Computed values

According to DFT-PBE, the Pt2Mo-type MoNi2 (001) surface (slab thickness = 11.4 Å) has a WF of 5.12 eV.

At the PW91 level, Al3GaO6 in R3, No. 146 (remark: doubtful: it includes the strain energy of another functional's geometry) shows a formation energy from the elements of -2.74 eV/atom.

At the DFT-r2SCAN level, a thin (100)-oriented layer of NiPt (around 9 Å thick, {111} surface in the parent cubic setting, substitutional Cu on the outermost Pt sites) shows a DOS within ~0.2 eV of EF of 0.772 states/eV per atom, a degree of spin polarisation around EF of -56.02 % and a maximum atom-resolved spin moment of 0.961 μB.

According to optB86b-vdW, fluorite-type CoSi2 in Fm-3m, No. 225 (remark: doubtful: it includes the strain energy of another functional's geometry) has a formation energy from the elements of -0.46 eV/atom. Experimentally, it has a formation enthalpy of -103 kJ/mol.

According to DFT-r2SCAN, Li2AlInSe4 in I-4, No. 82 has a formation energy from the elements of -1.16 eV/atom.

According to DFT-PBEsol, a thin (110)-oriented layer of GaP (thickness ≈ 10 Å, N substituted for the outermost P) has a mean nearest-neighbour (NN) spacing of 2.129 Å, a thickness excluding van der Waals radii of 6.739 Å and a first-neighbor distance from a substitutional site to the film's host atoms of 1.921 Å.

At the MACE-MPA-0 (machine-learned potential) level, a neutral Br antisite on the Cl site (Br_Cl) (site 1 of 2) in Ru2Cl3Br3 in Amm2, No. 38 (32-atom host supercell, chemical potentials taken from the elemental phases) (remark: doubtful: it includes the strain energy of another functional's geometry) shows an energy of formation of 0.30 eV.

At the DFT-PBEsol level, the TiTaSiGe (100) surface in Pmmn, No. 59 (slab thickness = 3.6 Å) shows a DOS within ~0.2 eV of EF of 0.776 states/eV per atom.

At the DFT-r2SCAN level, Hf3ZrNb4N8 in P-6m2, No. 187 shows a DOS within ~0.4 eV of EF of 0.356 states/eV per atom.

According to DFT-PBEsol, a sheet of InGaSeTe has an a-axis length of 4.010 Å and a thickness excluding van der Waals radii of 5.196 Å.

According to DFT-r2SCAN, Cd4TeSe3 in P-43m, No. 215 has a mixing enthalpy with respect to F-43m CdTe and F-43m CdSe of 11.37 meV/atom.

At the DFT-PBEsol level, a two-dimensional (2D) nanosheet of Hf2TiS6 in C2/m, No. 12 (1 ML) shows a computed minimum vertical band gap of 0.553 eV.

According to DFT-PBE, KH2P in P21/m, No. 11 has a formation energy from the elements of -0.28 eV/atom.

According to DFT (LDA), the SrCaH4 (010) surface in Pmc21, No. 26 (slab thickness = 6.9 Å) has a computed minimum vertical band gap of 2.671 eV.

At the DFT-PBE level, the BiSeCl (010) surface in Pnma, No. 62 (slab thickness = 6.2 Å) shows a mean nearest-neighbour (NN) spacing of 2.670 Å, a vertical distance between the film's topmost and bottommost nuclei of 4.139 Å and a minimum interatomic distance of 2.564 Å.

At the DFT-r2SCAN level, the (100) surface of HfZrN in Pmn21 (8.2 Å film) shows a DOS within ~0.2 eV of EF of 0.726 states/eV per atom.